Calculated properties

crystal, system, theory, remark, quadrupole coupling C_Q of ¹⁷O [MHz]
amorphous InGaZnO4 of low density (5.53 g/cm³), "O atom (bonded to 2 In and 1 Ga; 3.62 Å from the defect) at interstitial H (charge +1; as a hydroxyl; nearest metals Zn at 2.4 Å, In at 2.6 Å, In at 2.7 Å, Ga at 2.9 Å and In at 3.4 Å)", LAK on r2SCAN geometries, such values missed their lab check; a learned potential made the glass; includes a lasting rearrangement of the glass, 4.68